Calculated properties

1. ScAl7N8 (space group Cm), Ba on Al's site, an ordered alloy, on the 2a site with 4 N neighbours at a mean 1.91 Å: DD-RSH-CAM distance from the Ba atom to its nearest neighbour, N (charge 0) 2.40 Å, displacement of the Ba atom from the lattice site (charge 0) 0.16 Å, distance from the Ba atom to its nearest neighbour, N (charge -1) 2.43 Å, displacement of the Ba atom from the lattice site (charge -1) 0.10 Å